First-principles data

Compound & Space group & System & Method & Remark & Result \\
\hline
NaCl-type scandium bismuthide & - & after r2SCAN structural relaxation & HSE06 & without dispersion, so weakly bound layers or chains may lie too far apart & ballistic conductance per unit area across the (001) plane 0.120 ×10¹⁵ S/m²; ballistic conductance per unit area across the (110) plane 0.123 ×10¹⁵ S/m²; ballistic conductance per unit area across the (111) plane 0.125 ×10¹⁵ S/m² \\
amorphous SiO2 with one OH group per six Si atoms (Si36O75H6 model) & - & reaction Si-O + H2O → Si-OH + H-O of one molecule with one Si-O bond, site-averaged over 3 representative bonds & r2SCAN on r2SCAN+rVV10 geometries & the same calculation in r2SCAN+rVV10 missed its lab check on reaction energies; the glass is a bond-switching model & energy of reaction from the separated gas molecule and glass, negative when energetically favored 0.31 eV \\
Mo(C6H6)2 on α-cristobalite SiO2(101) with 2.4 trimethylsiloxy and 2.4 OH groups per nm² & - & molecularly adsorbed at 0.61 per nm² & ωB97M-V//r2SCAN+rVV10 & not checked against measurements; one of several forms of this termination & ΔE_ads (negative means binding) -0.61 eV \\
the reaction Rh(CH3C(O)CC(CH3)O)(CO)2* → Rh(CO)2* + CH3C(O)CC(CH3)O* on Al/Rh-terminated RhAl(110) & - & - & RPBE//rev-vdW-DF2 & this method puts whole depositions too far uphill & reaction energy relative to isolated adsorbed species, without coadsorbate interactions -0.51 eV \\
amorphous mixed oxide of indium, gallium and zinc in the atomic proportions 2:1:2 & - & Zn atom (bonded to 4 O; to 5 O without the defect; 3.84 Å from the defect) at an O vacancy (charge 0; the missing O was bonded to 1 In and 2 Ga; nearest metals Ga at 1.6 Å, Ga at 1.6 Å, In at 2.7 Å, Ga at 3.2 Å and Zn at 3.3 Å) & LAK on r2SCAN geometries & such values missed their lab check; a learned potential made the glass & QCC C_Q for Zn-67 15.6 MHz \\
atomic B adsorbed on Si-terminated IrSi(011) (axes b < a < c) & - & - & r2SCAN+rVV10//rev-vdW-DF2 & the same calculation in rev-vdW-DF2 missed its lab check & formation energy w.r.t. BH3(g) + H2(g) -0.01 eV \\
α-Al2O3(0001), hydroxylated, 15.3 bridging OH groups/nm² & - & reaction O-AlMe2* + O3 → O-AlMe(CH2-OOOH)* (oxidant's insertion; following O-H* + AlMe3 → O-AlMe2* + CH4; the grafted Al is bonded to one O and one OH of the surface), 1.37 nm² supercell & transition-state theory on rev-vdW-DF2//r2SCAN+rVV10 & not checked against measurements; a higher saddle may lie on the way; one determinant describes ozone poorly & log10(rate/s⁻¹) per free site from the gas at 1 Torr, 200 °C 1.5; log10(rate/s⁻¹) per free site from the gas at 1 Torr, 300 °C 1.7; log10(rate/s⁻¹) per free site from the gas at 1 Torr, 400 °C 1.9 \\
SiCl2 on θ = 0.25 ML O (fcc hollows, 2×2) on Ir(111) & - & molecularly adsorbed at 0.98 per nm² & rev-vdW-DF2 & not checked against measurements; a bond of the surface opens & ΔE_ads (negative means binding) -3.83 eV \\
non-crystalline Si3N4 & - & reaction Si-N + NH3 → Si-NH2 + H-N of one molecule with one Si-N bond, lowest located in a site search for this bond type & r2SCAN+rVV10 & this method missed its lab check on reaction energies; a learned potential made the glass; the attacked bond doesn't fully break & energy of reaction from the separated gas molecule and glass, negative when energetically favored -0.29 eV \\
hydroxylated monoclinic ZrO2 (-111) surface with a bridging OH density of 4.5 nm⁻² & - & reaction MoOF4 → MoOF3* + F*, surface cell area 1.33 nm² & HSE06-D3(BJ)//r2SCAN+rVV10 & not checked against measurements & ΔE_r for forming the adsorbed products from the non-interacting reactants -1.81 eV \\
IGZO & P2/m, monoclinic & cobalt incorporated on the gallium sublattice (CoGa), Ga and Zn ordered in rows, charge 0, spin 2, about Cs symmetry, nucleus: In with 6 O at 2.16 to 2.24 Å, 3.66 Å from the atom with the most spin & DD-PBE0 on HSE06 geometries & - & ¹¹⁵In nuclear quadrupole coupling constant 190 MHz; net spin within the atom's Voronoi cell 0.000 electrons \\
short-circuited MIM structure (insulator: wurtzite AlN(0001), electrodes: NiAl(110)) & - & monodomain film of 8 cation layers, abrupt interfaces, NiAl in the CsCl structure strained to match it, layer 1 at the tail of the polarization vector & r2SCAN+rVV10 & not checked against measurements; the electrode is strained by up to 6.0% & layer-averaged cation Bader charge (cation layer 1) 2.39 e; layer-averaged cation Bader charge (cation layer 2) 2.40 e; layer-averaged cation Bader charge (cation layer 3) 2.40 e; layer-averaged cation Bader charge (cation layer 4) 2.40 e; layer-averaged cation Bader charge (cation layer 5) 2.40 e; layer-averaged cation Bader charge (cation layer 6) 2.40 e \\
hexagonal wurtzite AlN with a cation-site Ca fraction of 2.08% and an anion-site O fraction of 2.08% & - & fully relaxed, single Al47CaN47O SQS & LDA & - & stiffened longitudinal acoustic velocity along c 10.76 km/s \\
ZrIr & Cmcm, orthorhombic & relaxed using the r2SCAN functional, a the shortest axis and b the longest & HSE06 & - & ρ₀λ product along a (constant mean free path approximation) 9.91 ×10⁻¹⁶ Ω m²; ρ₀λ product along b (constant mean free path approximation) 59.6 ×10⁻¹⁶ Ω m²; resistivity–mean free path product for transport along c, constant-λ approximation 22.3 ×10⁻¹⁶ Ω m²; resistivity times electron mean free path (same λ for all states, from the directional mean of the conductivity) 18.5 ×10⁻¹⁶ Ω m² \\
gas-phase reaction AlMe2(NHMe) → AlMe2 + NHMe & - & - & CCSD(T)//PBE0-D3(BJ) & not checked against measurements & bond dissociation enthalpy at 298 K 427.9 kJ/mol \\
oxygen vacancy (V_O) in amorphous indium gallium oxide with In:Ga = 1:5 & - & - & HISS + transition-state theory with r2SCAN prefactors & a learned potential made the glass; not checked against measurements & standard deviation among samples of the activation energy of the defect diffusivity D, charge +2, 100 to 400 °C 0.30 eV \\
bare Ru(0001) & - & reaction Al(iBu)3 → AlC4H9* + C4H9* + C4H9* (in which further bonds part too; Al(iBu)3 = triisobutylaluminium), 1.57 nm² cell, gas at 10 Pa & transition-state theory on optB88-vdW//r2SCAN+rVV10 & r2SCAN+rVV10 missed its lab check on sticking probabilities; an upper limit; no saddle was found; other bonds change too & common logarithm of the net per-site reaction rate in s⁻¹ at 150 °C, competition from other reactions ignored 4.3; common logarithm of the net per-site reaction rate in s⁻¹ at 250 °C, competition from other reactions ignored 4.2; common logarithm of the net per-site reaction rate in s⁻¹ at 350 °C, competition from other reactions ignored 4.2; common logarithm of the net per-site reaction rate in s⁻¹ at 450 °C, competition from other reactions ignored 4.1 \\
isolated slab with 8 metal-atom layers built from bulk ferroelectric Pca21 Hf0.5Zr0.5O2 in the (111) orientation & - & P along c, Hf and Zr ordered on alternate planes, F substituted for 4 O per 45 Å² on each face, 2 F per O removed & r2SCAN+rVV10 & not checked against measurements & mean Bader charge of the cations in cation layer 1 from the face the polarization points toward 2.74 e; mean Bader charge of the cations in cation layer 2 from the face the polarization points toward 2.68 e; mean Bader charge of the cations in cation layer 3 from the face the polarization points toward 2.67 e; mean Bader charge of the cations in cation layer 4 from the face the polarization points toward 2.67 e; mean Bader charge of the cations in cation layer 5 from the face the polarization points toward 2.67 e; mean Bader charge of the cations in cation layer 6 from the face the polarization points toward 2.68 e \\
gas-phase dissociation Ga(NEt2)3⁺ → Ga(NEt2)2 + NEt2⁺ (rearranged) & - & - & ωB97M-V//ωB97X-D3(BJ) & not checked against measurements & E_diss at 0 K 1.37 eV \\
electron-induced dipolar dissociation of gaseous MoFCl4 into F⁻ and MoCl4⁺ & - & - & PBE0-D3(BJ)//ωB97X-D3(BJ) & not checked against measurements & thermochemical threshold E_th(0 K) 8.81 eV \\
amorphous mixed oxide of indium, gallium and zinc in the atomic proportions 10:1:1 & - & O atom (bonded to 4 In; 2.99 Å from the defect) (the lower in coupling of 2 such) at interstitial H (charge -1; as H on metal; nearest metals In at 1.8 Å, In at 2.1 Å, Ga at 2.9 Å, In at 3.6 Å and In at 3.7 Å) & HSE06 on r2SCAN geometries & such values missed their lab check; a learned potential made the glass; usually not the lowest form at this charge & ¹⁷O quadrupole coupling constant (C_Q) -1.19 MHz \\
clean Si0.75Ge0.25(001)-(2×1) strained to Si (−1.0%) & - & reaction SiH4(g) → SiH3* + H* (dissociative adsorption) at the two atoms of one dimer (bare Ge and bare Ge), 2.36 nm² supercell & transition-state theory on r2SCAN+rVV10 & this method missed its lab check on barriers; one random arrangement of the alloy & log10(rate/s⁻¹) per free site from the gas at 1 Torr, 400 °C 1.5; log10(rate/s⁻¹) per free site from the gas at 1 Torr, 600 °C 2.0; log10(rate/s⁻¹) per free site from the gas at 1 Torr, 800 °C 2.3; log10(rate/s⁻¹) per free site from the gas at 1 Torr, 1000 °C 2.6; log10[k(400 °C)/s⁻¹], starting from the adsorbed state 8.2; log10[k(600 °C)/s⁻¹], starting from the adsorbed state 9.2 \\
interstitial O in a stack of monoclinic HfO2(010) sandwiched between W(110) electrodes & - & 1.7 Å from the outermost atomic plane of the electrode at interface 1, 9.4×10¹³ cm⁻² & LAK & one site in one model; only its sign was checked against measurements & ΔΦ_e, positive for increasing effective work function 0.09 eV \\
amorphous mixed oxide of indium, gallium and zinc in the atomic proportions 2:1:1 & - & In atom (bonded to 6 O; 3.64 Å from the defect) at an O vacancy holding one H (charge -1; as H on metal; the missing O was bonded to 1 In and 2 Ga; nearest metals Ga at 1.8 Å, In at 2.1 Å, Ga at 2.7 Å, In at 3.2 Å and Zn at 3.3 Å) & HSE06 on r2SCAN geometries & such values missed their lab check, which had only other elements; a learned potential made the glass; it may ionize in a larger cell; metals trap two of the electrons, and in HSE06 such forms are almost never as stable as charge +1; includes a lasting rearrangement of the glass & ¹¹⁵In quadrupolar coupling constant C_Q 85 MHz \\